HSE06 ΔSCF on r²SCAN+rVV10 geometries gives a surface Al atom (bonded to 5 O; 0.7 Å below the adsorbate-free surface's top heavy atom) beside reacted AlMe3 (split into CH3Al (on O) and 2 × CH3 (on Al)) on clean α-Al2O3(0001) (adsorption density 0.73 nm⁻²) (remark: its lab check passed, but had no case like this; other products may be lower) a core-level Al 2p3/2 binding-energy shift (relative to the substrate's own line) of 0.03 eV.